DFT results

We ran r²SCAN on a P substitutional on O (PO) in IGZO (InGaZnO4) [P2/m, no. 10] (cation-ordered model, O sublattice site surrounded by 2 Ga + 2 Zn at 2.03 Å on average, spin moment 1 μB at charge 0 and 0 μB at charge -1, higher-energy local minimum at charge -1) (remark: one charge is never the lowest (negative U); such energies were too low in their lab check) and found that its vertical photoionization energy for electron emission from charge state -1 is 0.96 eV and its vertical emission energy for radiative hole capture at charge state -1 is 0.83 eV.
When a Mo substitutional on Hf (MoHf) in monoclinic hafnia [P21/c, no. 14] (charge +1, spin 1/2, about C1 symmetry, nucleus: O with 1 Mo at 1.89 Å and 2 Hf at 2.16 to 2.20 Å, 1.89 Å from the atom with the most spin) is calculated with r2SCAN on HSE06 geometries (remark: in a test radical the isotropic part was over 25% off the all-electron value), the ¹⁷O isotropic hyperfine coupling constant is 0.29 MHz and the uniaxial hyperfine constant b of the oxygen-17 nucleus (A∥ = a + 2b) is -7.25 MHz.
When Pt2Mo3N [P4132, no. 213] (at the r2SCAN equilibrium geometry) is calculated with GGA-PBEsol, the resistivity–mean free path product, constant-λ approximation is 63.3 ×10⁻¹⁶ Ω m².
When a C atom (in C7H11HfN; bonded to H, 2 C and Hf; one of 5 alike) of the adsorbed product of the step O-H* + O-Hf(C5H5)(NMe2)2* → (O)2Hf(C5H5)(NMe2)* + HNMe2 (earlier: HfCp(NMe2)3 binds at O-H and loses NMe2 as HNMe2) on amorphous SiO2 with 4.1 OH groups/nm² (0.69 nm⁻² coverage) is calculated with HSE06 ΔSCF on r2SCAN+rVV10 geometries (remark: its lab check passed, but had no case like this; one small patch, and a learned potential made the glass; the surface is metastable, as it has a lower form; the product may have lower forms), the C 1s core-electron binding energy (CEBE) from the adsorbate-free substrate's vacuum level on a scale anchored to one measured line is 290.83 eV.
We ran GGA-PBEsol on the band of the N-H stretch of hydrogen-bonded NH bonded to two Si (the lower in wavenumber of 2 such; one mode per cell) at the reacting site after the step N-H* + SiMe3Cl → N-SiMe2Cl* + CH4 on β-Si3N4(0001) with 6.0 NH2 and 6.0 NH per nm² (1.5 nm² cell) (remark: not checked against measurements; the product may have lower forms; rough, from few k-points) and found that its integrated IR absorption intensity per cell, summed over both in-plane polarisations is 1700 km/mol.
We ran optB88-vdW//rev-vdW-DF2 on the reaction (EtCp)* → cyclo[C(CH2CH3)CCHCHCH]* + H* on Ru(10-15) (remark: the same calculation in rev-vdW-DF2 missed its lab check) and found that its Ea from the adsorbed reactant is 0.64 eV.
We ran r2SCAN+rVV10 on the reaction B-N + H2O → B-OH + H-N of one molecule with one B-N bond in amorphous SiBCN (hydrogen content 8 at.%, cell composition Si28B24N54C8H10) (one reaction site selected for a low transition state, bond length 1.45 Å, 3 N on the attacked B, 1 H and 2 B on the leaving N, angles to that bond at N of 104° and 118°) (remark: this method missed its lab check on reaction energies; the glass is a bond-switching model; this glass's gap and easiest reactions may be those of defects; the attacked bond doesn't fully break) and found that its energy of the product minus that of the free molecule plus the empty glass is -2.17 eV.
We ran r²SCAN on Y on Si's site in diamond cubic Si [Fd-3m] (charge +1, Y relaxed off the site) (remark: rough, as its electronic state depends on the k-points; sensitive to a small gap between the defect's levels) and found that its Y–Si bond-stretching force constant k (2 closest Si among the neighbours of Y and of its original site) is 6.3 eV/Å² and its radial force constant for the 3rd to 4th shortest Y–Si contacts (counting Si atoms neighbouring Y or its unrelaxed site) is 4.8 eV/Å².
We ran HSE06 on r2SCAN geometries on an O atom (bonded to 1 In and 3 Zn; 3.09 Å from the defect) at an O vacancy holding one H (charge -1; as H on metal; the missing O was bonded to 2 In and 2 Zn; nearest metals Zn at 1.9 Å, Zn at 2.0 Å, In at 2.2 Å, In at 2.4 Å and Zn at 3.3 Å) in amorphous oxide of In and Zn in the atomic ratio 1:2 (remark: such values missed their lab check; a learned potential made the glass; it may ionize in a larger cell; metals trap two of the electrons, and in HSE06 such forms are almost never as stable as charge +1) and found that its nuclear quadrupole coupling constant C_Q of ¹⁷O is 1.71 MHz.
We ran PBEsol on HSE06 geometries on a Ge–vacancy defect pair (GeAl–VAl) in alpha-aluminum oxide [R-3c, no. 167] (charge -1, spin 1/2, about C1 symmetry, nucleus: Al with 6 O at 1.84 to 1.99 Å, 1.99 Å from the atom with the most spin) (remark: the isotropic part lacks core polarization) and found that its ²⁷Al isotropic hyperfine coupling constant is -12.6 MHz and its axial hyperfine coupling constant b of ²⁷Al with A∥ = a + 2b is 0.48 MHz.
When the reaction [C2F3O2]* + MoCl5 → Cl* + [C2F3O2]MoCl4* at a full inhibitor layer of CF3COOH (bound by CF3COOH → C2O2F3* + ½ H2; 5.6 per nm²), less one molecule per cell, on clean TiN(100) (simulation cell cross-section 1.78 nm²) is calculated with rev-vdW-DF2//r2SCAN+rVV10 (remark: not checked against measurements; from a constrained structure, not a true saddle), the ΔE‡ relative to the separated reactants is 1.90 eV and the Ea from the adsorbed state is 2.26 eV.
When the reaction AlCl3 → AlCl2* + Cl* (dissociative adsorption) on Ir(111) clean surface (periodic surface cell, 1.02 nm²) is calculated with transition-state theory on RPBE//r2SCAN+rVV10 (remark: r2SCAN+rVV10 missed its lab check on barriers), the common logarithm of the rate constant in s⁻¹ for the adsorbed reactant to cross the barrier at 100 °C is 7.3, the common logarithm of the rate constant in s⁻¹ for the adsorbed reactant to cross the barrier at 200 °C is 8.5, the common logarithm of the rate constant in s⁻¹ for the adsorbed reactant to cross the barrier at 300 °C is 9.3 and the common logarithm of the rate constant in s⁻¹ for the adsorbed reactant to cross the barrier at 400 °C is 9.8.
When the reaction SiH2* → SiH* + H* (decomposition of an adsorbed fragment; the group's H moves to a surface Si atom that is two bonds from its site) bridging the two atoms of one dimer (Si and Si) on otherwise adsorbate-free Si(001) 2×1 surface with one C atom in the subsurface directly under the adsorption site (periodic surface cell, 2.36 nm²) is calculated with r2SCAN+rVV10, the ZPE(final state) − ZPE(initial state) is 0.00 eV.
When the elementary step CH3N(CH3)CH2CH2NCH3* → CH3N(CH3)CH2CH2NCH2* + H* at the Ni/Si-terminated (111) surface of NiSi is calculated with r2SCAN+rVV10//rev-vdW-DF2 (remark: the same calculation in rev-vdW-DF2 missed its lab check), the Ea from the adsorbed reactant is 0.77 eV.
When the reaction MoO2Cl2* → MoO2Cl* + Cl* on Mo(110) precovered with 3.6 C2H5 per nm² (1.12 nm² cell) is calculated with harmonic transition-state theory on r2SCAN+rVV10//rev-vdW-DF2 (remark: the same calculation in rev-vdW-DF2 missed its lab check on clean surfaces' barriers; no saddle, and the path may rise further; may be too fast, as any rise to the separated fragments isn't counted), the log10(reaction probability per collision from the gas) at 300 °C, site blocking by the layer ignored is 0.0.
When Cl⁺ fragment ion production via e⁻ + ZrFCl3 → ZrFCl2 + Cl⁺ + 2e⁻ in the gas phase is calculated with PBE0-D3(BJ)//ωB97X-D3(BJ) (remark: not checked against measurements), the Eth (thermochemical, 0 K) is 17.88 eV.
When the reactant complex of the gas-phase abstraction Ru(cymene)(chd) + H → Ru(cyclo[CH2CHCHCHCHCH])(cymene) + H2 (doublet; chd: 1,3-cyclohexadiene, cymene: p-cymene) is calculated with PBE0-D3(BJ)//ωB97X-D3(BJ) (remark: not checked against measurements), the enthalpy change from the free reactants at 298 K is -78.7 kJ mol⁻¹.
When the (11-20) IDB* in zinc oxide (ZnO) [P63mc, no. 186] is calculated with HSE06 on r2SCAN geometries (remark: not checked against measurements), the planar fault energy is 173 mJ/m².
We ran HISS on an O substitutional (OGe) in germanium-I (overall spin moment 1 μB when the defect charge is -1, 0 μB when it is -2) (remark: it has rearranged away from the named sites; this method missed its lab check) and found that its ε(-/2-) − Ev is 0.78 eV and its Ec − ε(-/2-) is 0.28 eV.
When a surface Al atom (bonded to 6 Ru and 3 Al, and to Si of the adsorbate; 0.1 Å below the adsorbate-free surface's top heavy atom; one of 2 alike) beside intact adsorbed SiH3 on bare RuAl(110) (coverage 1.00 per nm²) is calculated with r2SCAN on r2SCAN+rVV10 geometries (remark: partly dissociated, with a bond stretched by over 18%; at best metastable, as a reacted form is lower), the Bader charge on Al in the ground state is 1.85 e and the net Bader charge of the core-ionized aluminum atom, core-hole charge included is 0.36 e.
When the reaction [WO(C4H4O6)(OH)2(H2O)](aq) ⇌ [WO2(C4H4O6)(OH)]⁻(aq) + H2O + H⁺(aq) (ligand, in any protonation state: L-tartrate) is calculated with r2SCAN-D4/SMD//B3LYP-D4 with no outer waters and a literature proton hydration energy (remark: the same calculation in ωB97M-V/SMD missed its lab check; the method's mean absolute error on like measurements is 4.0 log units), the acid dissociation constant (pKa) at 25 °C is -0.9.
We ran RPBE//rev-vdW-DF2 on Si-terminated C54-TiSi2(111) with an adlayer of NH (cell cross-section 1.36 nm^2) (remark: not checked against measurements; the surface itself rearranges; lies above a mixture of thinner and denser layers in rev-vdW-DF2) and found that its mean formation energy per adsorbate at 8.8 per nm², against NH3(g) and H2(g) is 0.01 eV.
We ran transition-state theory with Eckart tunneling on ωB97M-V//ωB97X-D3(BJ) on the gas-phase protolysis Zn(C2H5)2 + CH3CH(CH3)OH → Zn(CH3CH(CH3)O)(C2H5) + C2H6 (remark: this method missed its lab check on rates) and found that its log10 rate constant (cm3 molecule-1 s-1, 100 °C, high-P limit) is -23.5, its log10 rate constant (cm3 molecule-1 s-1, 200 °C, high-P limit) is -22.0, its log10 rate constant (cm3 molecule-1 s-1, 300 °C, high-P limit) is -21.0 and its log10 rate constant (cm3 molecule-1 s-1, 400 °C, high-P limit) is -20.2.
When a freestanding (100)-oriented tetragonal Hf0.5Zr0.5O2 (P42/nmc) thin film with a thickness of 8 cation layers (+3% equibiaxial strain, adsorbate-free, plane-by-plane Hf/Zr alternation, hkl relative to a 3.6 × 3.6 × 5.2 Å cell) is calculated with r2SCAN+rVV10 (remark: not checked against measurements; it may have no barrier to the lower form; only metastable; the k-mesh can miss a band edge), the EA (bulk band edge, mean of both faces) is 2.23 eV.
We ran r2SCAN-D4//PBE0-D3(BJ) on the gas-phase reaction GeH4 → GeH3 + H and found that its bond dissociation enthalpy at 298 K is 343.3 kJ mol⁻¹.
When the Zr(OH)3⁺ + OH⁻ channel in the electron-impact ion-pair dissociation of gas-phase Zr(OH)4 is calculated with r2SCAN-D4//ωB97X-D3(BJ) (remark: not checked against measurements), the Eth (thermochemical, 0 K) is 9.96 eV.
When hexafluorobutadiene adsorbed on bare Co(0001) (adsorbed as the whole molecule, 1.19 per square nanometre) is calculated with r2SCAN+rVV10, the energy cost of deforming the surface to its adsorbed geometry is 0.31 eV, the adsorbate distortion energy is 2.81 eV, the ΔE_int of the deformed adsorbate and slab is -4.79 eV and the nonlocal dispersion contribution to the adsorption energy is -0.70 eV.